MnCo₂ZnF₈ (Pm, no. 6) by LDA+U (remark: doubtful: the cell isn't fully relaxed) → largest spin moment on one atom 4.644 μB, energy of mixing from Co3ZnF8 and Mn3ZnF8 in the P2/m structure 78.59 meV/atom
Sc3Ga2AlN6 (Cm), neutral Ga vacancy (site 2 of 2), 36-atom cell by r2SCAN+rVV10 → largest spin moment on one atom 0.608 μB